Calculated properties

When BaZnGeSe4 (Ama2) is calculated with r2SCAN+rVV10, the Zn NQCC (absolute value) is 4.66 MHz, the highest ν_NQR(Zn) is 1.36 MHz, the EFG Vzz (Ge) is -0.85 ×10²¹ V/m², the (Vxx − Vyy)/Vzz at the Ge site is 0.50, the Ge NQCC (absolute value) is 4.01 MHz and the highest ν_NQR(Ge) is 0.654 MHz.
When CsP5 (Pmc21) is calculated with r2SCAN+rVV10, the calculated bandgap is 1.62 eV.
When U3ThCs2O12 (R-3m) is calculated with r²SCAN, the electron effective mass m* is 20.00 m0.
When ordered Mg0.5Cd0.25Zn0.25O (I-42m) is calculated with GW (G0W0@r2SCAN), the calculated bandgap is 3.64 eV.